Computed values

Calculations on an O atom (bonded to 2 In and 2 Zn; 3.53 Å from the defect) at an O vacancy holding two H (charge +2; as one H on metal and a hydroxyl; the missing O was bonded to 1 In, 1 Ga and 1 Zn; nearest metals In at 2.0 Å, Ga at 2.0 Å, Zn at 2.5 Å, Zn at 2.9 Å and Ga at 2.9 Å) in amorphous InGaZnO4 cooled from the melt at 3 K/ps with DFT (r2SCAN) (remark: not checked against measurements; a learned potential made the glass; without the cell's charged background, about 0.2 eV higher per unit of positive charge; with the core hole its sign may differ) yield a ΔE_B(O 1s, initial state) with respect to the pristine-film O average of -0.41 eV and an initial-state O 1s core-level binding energy shift relative to the same atom in the defect-free structure of 0.06 eV.